Computed values

compound	space group	system	method	ionization potential (IP) [eV]
tetragonal SrHfO3	I4/mcm	(100) surface, 5.7 Å film	DFT (PBEsol)	5.34
ilmenite zinc metastannate	-	(0001) surface plane, 9.4 Å thin film	DFT (PBEsol)	6.98
Ga3As2Sb	Imm2	(010) surface, 18.8 Å film	DFT-LDA	4.73
rhombohedral Zn2AsBr	#160	(11-20) surface plane, 4.0 Å thin film	r²SCAN+rVV10	5.97
monoclinic ordered Ge0.5Si0.5O2	#14	(001) surface plane, 4.7 Å thin film	RPBE	7.20
chalcopyrite-type zinc silicon phosphide	-	(110) surface plane, 13.4 Å thin film	HSE06@PBE	6.03
wurtzite Si0.5Ge0.5	#186	(11-20) surface plane, H-terminated 7.9 Å slab	r2SCAN meta-GGA	4.96
rhombohedral ordered Zn0.5Hg0.5S0.5Te0.5	#160	(11-20) surface plane, 4.3 Å thin film	PBE+D3	5.46